PBE0-D3(BJ)/SMD//B3LYP-D4 predicts that the breaking of the Si-O bond of Si(OH)2-O by HF under aqueous conditions in strained SiO2 modeled as the cyclic cluster Si(OH)2O(SiH2O)2 (associative pathway, 3 additional explicit waters, etchant concentration 1 mol/L) (remark: this method missed its lab check) has a ΔGRC relative to isolated reactants (T = 25 °C) of 14.7 kJ mol⁻¹, a Gibbs free energy of the first transition state (Si-F bond formation and 2 H transfers) relative to the separated reactants at 25 °C of 52.9 kJ mol⁻¹, a ΔG(INT) vs. separated reactants (adduct, 25 °C) of 46.2 kJ mol⁻¹ and a Gibbs free energy of the product complex relative to the separated reactants at 25 °C of -3.9 kJ mol⁻¹.
HSE06 ΔSCF on r²SCAN+rVV10 geometries gives a C atom (in a molecule with no bond to the surface; bonded to 3 H and C; 3.3 Å above the adsorbate-free surface's top heavy atom) of intact adsorbed acetylacetone (enol) on α-cristobalite SiO2(101) with OSiMe3 and OH coverages of 2.4 and 2.4 nm⁻² (adsorbate coverage of 0.61 per nm²) (remark: not checked against measurements; one of several forms of this termination; at best metastable, as a reacted form is lower) a C 1s XPS chemical shift vs. C bonded to 3 H and one C (1.49 Å bond to its heavy neighbor) in gaseous acetylacetone of -0.12 eV.
PBEsol ΔSCF on r²SCAN+rVV10 geometries predicts that an O atom (bonded to C and Hf, and to Cu of the surface; one of 2 alike) of intact adsorbed Hf(OMe)4 on pristine Cu(111) (adsorbate coverage of 1.14 per nm²) (remark: not checked against measurements) has a core-level O 1s binding-energy shift (relative to O bonded to C and Hf in gaseous Hf(OMe)4, after adding the adsorbate-free surface's work function) of -0.90 eV.
r²SCAN+rVV10 gives HF adsorbed on the clean β-Si3N4(10-10) surface (molecularly adsorbed at 0.76 per nm²) (remark: at best metastable, as a reacted form is lower in r2SCAN+rVV10) a shortest F-Si bond length between adsorbate and surface of 1.99 angstrom and a largest change in F-H bond length on adsorption of 0.025 angstrom.
r²SCAN+rVV10 predicts that the reaction O-H* + Ru(PhEt)(Et-chd) → O-Ru(PhEt)(Et-chd·H)* (Ru(PhEt)(Et-chd) = (1-ethyl-1,4-cyclohexadiene)(ethylbenzene)ruthenium) on Cu2O(100) slab with 5.6 bridge-bonded OH per nm² (native Cu oxide model) (slab cell with a surface area of 1.43 nm²) has a length of the new H-C bond in the product of 1.10 angstrom and a length of the new Ru-O bond in the product of 2.13 angstrom.
PBEsol gives a fluorine-for-nitrogen substitution (F_N) in c-boron nitride (uncharged) (remark: from a small supercell, whose images affect the defect strongly) a minimum fluorine–boron separation r_min of 1.61 angstrom and a F–B distance (2nd to 4th nearest B atoms) of 1.90 angstrom.
DD-r²SCAN predicts that a native oxygen interstitial (O_i) in IGZO in No. 10 (cation-ordered cell, M = 1 μB at charge +1, M = 0 μB at charge 0) has a (+/0) defect level above the top of the valence band of 1.28 eV and a (+/0) defect level below the bottom of the conduction band of 2.80 eV.
rev-vdW-DF2//r²SCAN+rVV10 predicts that the reaction AlMe2(OiPr) → AlMe(OiPr)* + Me* (AlMe2(OiPr) = isopropoxodimethylaluminium) at a full inhibitor layer of aniline (bound by aniline → C6H6N* + ½ H2; 1.9 per nm²), less one molecule per cell, on bare Ru(0001) surface (slab cell with a surface area of 1.57 nm²) (remark: not checked against measurements; from a constrained structure, not a true saddle) has a ΔETS (vs. separated reactants) of -2.17 eV.
rev-vdW-DF2 gives SiIN(C(CH3)(NCH3))(CH3) adsorbed on Si-terminated IrSi(011) (axes b < a < c) (remark: this method missed its lab check) a formation energy w.r.t. CH4(g), NH3(g), SiH4(g), HI(g) and H2(g) of 0.03 eV.
DD-r²SCAN gives the aluminum–vacancy complex (Al_Hf–Vac_O) in HZO in No. 7 (ordered alloy, ground-state structure in each charge state) (remark: not checked against measurements) a minimum eigenvalue of the elastic dipole tensor P(q = -1), electron chemical potential at the VBM (positive for a defect that expands the host) of -14.3 eV, a P2 (principal elastic dipole components ordered P1 ≤ P2 ≤ P3, positive = expansive), q = -1, EF = E_VBM of -10.8 eV and a most positive principal value of the elastic dipole tensor for charge state -1, Fermi level pinned at the VBM (positive for an expansive defect) of -0.2 eV.
optB88-vdW//r²SCAN+rVV10 predicts that the reaction AlMe3 → AlMe2* + Me* (AlMe3 = trimethylaluminium) on amorphous Al2O3 with 7.2 OH per nm² (1.11 nm² cell) (remark: not checked against measurements; one patch of a glass that a learned potential made; other bonds change too; the slab has a lower form) has an energy of the adsorbed products relative to the separated reactants, with surface annealing of -1.90 eV.
HISS gives a native hafnium interstitial (Hf_i) in monoclinic hafnia (total magnetization (μB): 0 for q = 0, 1 for q = -1) a mass-weighted displacement ΔQ between charge states 0 and -1 of 5.68 amu^½ Å and a peak atomic displacement for the 0/-1 charge-state pair of 0.35 angstrom.
r²SCAN with half a core hole predicts that the mean spectrum of 32 random O atoms in amorphous 4:1:1 indium-gallium-zinc oxide (no defects present, broadening width 1 eV, energy scale anchored to the peak measured in ZnO) (remark: such values missed their lab check; a learned potential made the glass) has a rising-edge energy at 0.25 Mb in the O K-edge absorption spectrum of 531.63 eV, an absorption-weighted mean photon energy ⟨E⟩ at the O K edge from 528 to 548 eV of 538.57 eV, an energy position of peak 1 of 2 in the O K-edge X-ray absorption near-edge structure of 534.1 eV and an O K-edge absorption peak energy (2nd of 2 peaks) of 537.8 eV.
PBEsol (partly with r²SCAN force constants) + T-matrix and Boltzmann transport predicts that a selenium-for-arsenic substitution (Se_As) in cubic boron arsenide in No. 216 (charge state +1, free-carrier scattering neglected, defect concentration 1 × 10²⁰ cm⁻³) (remark: the same calculation in r2SCAN missed its lab check on dopants that give free carriers) has an average phonon-defect scattering rate at 1.5 THz of 0.0072 ns⁻¹, an average phonon-defect scattering rate at 2 THz of 0.022 ns⁻¹, an average phonon-defect scattering rate at 3 THz of 0.12 ns⁻¹, an average phonon-defect scattering rate at 4 THz of 0.78 ns⁻¹, an average phonon-defect scattering rate at 6 THz of 3.0 ns⁻¹ and an average phonon-defect scattering rate at 8 THz of 12 ns⁻¹.
PBEsol predicts that the perovskite modification of BaZrO3 ((001) film at +3% biaxial strain, space group Ima2, pseudocubic axes a ≤ b, single domain at 0 K and fixed strain) (remark: not checked against measurements; functionals disagree on how polar it is; the cell is polar, so this may be a frozen ferroelectric's response) has a min. principal dielectric constant (static) of 40.6, a middle eigenvalue of ε_static of 169 and a largest principal static dielectric constant of 181.
PBEsol ΔSCF on r²SCAN+rVV10 geometries gives a surface Ni atom (bonded to 4 Si, and to N of the adsorbate; 0.1 Å above the adsorbate-free surface's top heavy atom) beside intact adsorbed benzotriazole on bare NiSi (010) substrate (Pnma axes, b < a, c) (adsorbate coverage of 0.89 per nm²) (remark: its lab check passed, but had no case like this; the thin slab distorts; the surface is metastable, as it has a lower form; its calibration, in a metal, may not carry over) a Ni 2p3/2 core-level binding energy (CLBE, Fermi-level reference, aligned to one measured peak) of 852.89 eV.